Calculated properties

Crystal	Space group	System	Theory	Remark	Result
beta-gallium(III) oxide	-	(Ca_Ga + V_Ga) complex, on Ga bonded to 4 O at 1.84 Å on average and Ga bonded to 6 O at 2.00 Å on average, magnetization 1 μB per cell at charge -1 and 0 μB per cell at charge -2	DD-r2SCAN + one-dimensional multiphonon theory with HSE06 coupling	one charge is never the lowest (negative U); the carrier changes its orbital on the way; the host also self-traps holes; from an extrapolated curve; such values missed their lab check badly, and real capture can be far faster	hole capture cross-section σp at 300 K via direct multiphonon emission, defect charge q = -2 before capture 3.4e-15 cm²
wurtzite GaN	P63mc	Li on Ga's site next to Mg on Ga's site, net spin 1 μB at charge 0 and 2 μB at charge -1, in a metastable form at charge 0	DD-r2SCAN + one-dimensional multiphonon theory with HSE06 coupling	may be a broken-symmetry spin state; the carrier changes its orbital on the way; from an extrapolated curve; near or past the s-wave limit, so it only shows fast capture; such values missed their lab check badly, and real capture can be far faster	hole capture cross-section σp at 300 K via direct multiphonon emission, defect charge q = -1 before capture 9.8e-13 cm²
HfO2	Pca21	In on Hf's site, net spin 2 μB at charge +1 and 1 μB at charge 0	r2SCAN + one-dimensional multiphonon theory with HSE06 coupling	the same atoms are lower as another defect; one charge would lose its carrier to a band; from an extrapolated curve; such values missed their lab check badly, and real capture can be far faster	hole capture cross-section σp at 300 K via direct multiphonon emission, defect charge q = 0 before capture 4.6e-18 cm²
beta-silicon nitride	No. 176	(P_Si + P_Si) complex, total spin moment of 0 μB in the 0 charge state and 1 μB in the -1 charge state	DD-r2SCAN + one-dimensional multiphonon theory with HSE06 coupling	it has rearranged away from the named sites; one charge is never the lowest (negative U); from an extrapolated curve; such values missed their lab check badly, and real capture can be far faster	electron capture cross-section σn at 300 K via direct multiphonon emission, defect charge q = 0 before capture 3.5e-15 cm²